Calculated properties

SiO2(101) (α-cristobalite, single SiOH: 4.9 nm⁻²), O atom (in C7H5O2Ru; bonded to C; one of 2 alike) of the adsorbed product of the step O-H* + RuCpEt(CO)2 → O-Ru(C5H5)(CO)2* + C2H6, surface concentration Γ = 0.61 nm⁻² by HSE06 ΔSCF on r²SCAN+rVV10 geometries (remark: its lab check passed, but had no case like this; the product may have lower forms) => core-level O 1s binding energy (from the vacuum level of the adsorbate-free surface, calibrated to one measured line) 539.68 eV, core-level O 1s binding-energy shift (relative to the substrate's own line) 1.73 eV
pristine (0001) facet of α-phase Al2O3, surface O atom (bonded to 3 Al, and to W of the adsorbate; 0.1 Å above the adsorbate-free surface's top heavy atom) beside intact adsorbed W(NtBu)2(NMe2)2, surface concentration Γ = 0.73 nm⁻² by PBEsol ΔSCF on r²SCAN+rVV10 geometries (remark: its lab check passed, but had no case like this) => core-level O 1s binding energy (from the vacuum level of the adsorbate-free surface, calibrated to one measured line) 535.75 eV, core-level O 1s binding-energy shift (relative to the substrate's own line) 0.29 eV
bare monoclinic HfO2(-111), O atom (bonded to 2 H, and to Hf of the surface; donating an H bond to O) of intact adsorbed H2O, coverage 0.76 per nm² by HSE06 ΔSCF on r²SCAN+rVV10 geometries (remark: its lab check passed, but had no case like this; at best metastable, as a reacted form is lower) => core-level O 1s binding energy (from the vacuum level of the adsorbate-free surface, calibrated to one measured line) 538.20 eV, core-level O 1s binding-energy shift (relative to the substrate's own line) 2.71 eV